Simulation summary

When Ta2WVO8 (P3m1) is calculated with r2SCAN+rVV10 (remark: doubtful: the cells may be in different spin or electronic states, so their differences needn't come from the stated change), the net magnetic moment is 0.15 μB/atom.
When ordered AlAs0.75Sb0.25 (#160) is calculated with LAK, the hole mass (harmonic mean over directions) is 0.282 m_e.
When LiBC (P63/mmc) is calculated with GGA-PBEsol, the formation energy is -0.40 eV/atom.
When B2SbAs (Cm) (Cm order with 44% unlike pairs) is calculated with HSE, the volume is 15.7 Å³/atom.
When Ga2AlBP3Sb (#156) ((0001)-plane biaxial strain: +0.75%) is calculated with GGA-PBEsol, the volume is 20.0 Å³/atom.
When LaMnGe (#129) (+1% [001] uniaxial strain) is calculated with DFT-LDA, the computed band gap is 0.00 eV.
We ran MS-PBEl on Ru3Pd3Al5Ge (Cmm2) and found that its computed band gap is 0.00 eV.
When Ba2ScC4 (#139) is calculated with BLYP, the density of states within about 0.2 eV of the Fermi level is 0.697 states/eV per atom.